Computed values

Calculations on trigonal F1 In1 Se1 [P3m1, #156] with r2SCAN+rVV10 yield a ΔE_f of -1.4 eV/atom.
With an optimally tuned hybrid (PBE-based, with a spin-orbit correction), we obtain for minrecordite CaZn(CO3)2 a calculated lowest direct band gap minus fundamental band gap from the optimally tuned hybrid of 0.93 eV.